Simulation summary

r²SCAN run on lithium nickel uranium sulfide LiNiUS3 [P2_1/m] finished: magnetization = 0.10 T, spin polarisation at the Fermi level = 84 %
r²SCAN run on intermetallic BaMg8Ag4 [I4/mmm] finished: atomic volume = 22.1 A^3/atom